formula, symmetry, case, functional, elastic strain energy [meV atom⁻¹], stress along the uniaxial loading direction (positive for tension) [GPa]
BaCdBiF, P4/nmm, "+2% uniaxial strain along [001], other dimensions held", r2SCAN, 1.458, 0.851